Task: estimate the MN15-L result for Ba2Sn2S3O3 (Fmmm).
Answer: computed energy band gap 0.00 eV

Task: estimate the HSE result for Ni$_{7}$Li$_{5}$ (Pmm2).
Answer: computed energy band gap 0.00 eV

Task: estimate the mBJ result for Na$_{2}$Li$_{2}$ZrO$_{4}$ (C2/m).
Answer: computed energy band gap 4.99 eV

Q: What does r²SCAN give for the (010) facet of CsHgFCl$_{2}$ (P2$_{1}$/m) (4.5 Å thick layer) (remark: doubtful: the cells may differ in a second way, such as a distortion that only some of them made, so their differences needn't come from the stated change)?
A: The computed energy band gap is 3.87 eV.

Task: estimate the HSE result for the (010) facet of Co$_{3}$PdNi$_{6}$ (P2$_{1}$/m) (5.2 Å thick layer).
Answer: computed energy band gap 0.00 eV

Q: What does HSE03 give for ordered SnS$_{0.25}$Se$_{1.75}$ (Cm)?
A: The computed energy band gap is 1.21 eV.

Task: estimate the r²SCAN result for the (010) facet of Bi$_{2}$InSbTe$_{6}$ (Imm2) (9.5 Å thick layer).
Answer: computed energy band gap 0.00 eV

Q: What does MS-B86bl give for the (0001) facet of Sc$_{4}$Co$_{2}$Au (R-3m) (21.3 Å thick layer)?
A: The computed energy band gap is 0.00 eV.

Q: What does r2SCAN-L give for Mg3ZnAl (C2/m)?
A: The computed energy band gap is 0.00 eV.

Task: estimate the GGA-PBEsol result for the (001) facet of YbAu$_{3}$ (Pmmn) (5.2 Å thick layer).
Answer: computed energy band gap 0.00 eV

Task: estimate the r²SCAN result for the (100) surface of Mg3ZnO4 (Imm2) (8.7 Å film).
Answer: computed energy band gap 2.88 eV

Q: What does HSE give for a (11-20) thin film of Y$_{2}$CF$_{2}$ (~7 Å thick, indexed on the ordered crystal's axes, outermost Y replaced by Bi)?
A: The computed energy band gap is 1.44 eV.

Task: estimate the HSE result for the (010) facet of InAl$_{2}$P$_{3}$ (Cc) (11.9 Å thick layer).
Answer: computed energy band gap 2.03 eV

Q: What does HSE give for YZrGe (P4/nmm)?
A: The computed energy band gap is 0.00 eV.

Task: estimate the HSE result for Ba2SrRuSb2O6 (P-3m1).
Answer: computed energy band gap 0.00 eV

Q: What does LDA give for the (001) facet of Ag$_{8}$In$_{2}$Sn (C2/m) (12.7 Å thick layer)?
A: The computed energy band gap is 0.00 eV.